Crystal	Space group	System	Functional	Remark	Result
theta-Ga₂Cu	-	biaxially strained by -2.25% in the (001) plane, cell otherwise fixed	r²SCAN	without LO-TO splitting	highest-frequency Γ mode without LO–TO splitting 262 1/cm
VAsCl	P3m1, trigonal	under biaxial strain of +1% in the (0001) plane	PBE+D3(BJ)	-	unit-cell edge length a 3.213 Å; length of lattice vector c 17.70 Å; crystallographic density Dx 5.079 g cm⁻³; mean nearest-neighbour distance 2.426 Å; shortest V–neighbor distance in the first coordination shell 2.390 Å; d_max from V to its first coordination shell 2.508 Å
lithium nitrate	R3m, rhombohedral	-	revTPSS	-	computed lowest direct band-gap energy E_dir 2.759 eV
VZrTiN3	P3m1	+4.5% shear strain between [11-20] and [0001]	RPBE	-	near-Fermi-level density of states (DOS, window half-width ≈ 0.2 eV) 0.508 states/eV per atom